cubic ScPb2BiO6 in No. 225; GGA-PBEsol; mean electron effective mass: 0.41 m_e
TlMnF3 in Pm-3m, +1.5% uniaxial strain along [001]; TPSS (remark: doubtful); mean electron effective mass: 0.48 m_e
tetragonal ScInN2 in No. 123, +1.5% uniaxial deformation along [001]; GGA-PBE; mean electron effective mass: 0.09 m_e
monoclinic Sn2HfSiO8 in No. 3, in the Sn2GeSiO8 lattice; r²SCAN+rVV10; mean electron effective mass: 0.38 m_e